[rev-vdW-DF2] ordered W0.5Mo0.5Te2 (C2/m), ε_[001] = +1.6%, uniaxial: strain energy = 2.316 meV per atom, longitudinal stress in uniaxial tension (+) or compression (−) = 1.851 GPa
[MACE-MPA-0 (machine-learned potential)] ordered In0.8Al0.2As (I-4m2), ε_[100] = -1.6%, uniaxial: strain energy = 1.463 meV per atom, longitudinal stress in uniaxial tension (+) or compression (−) = -1.029 GPa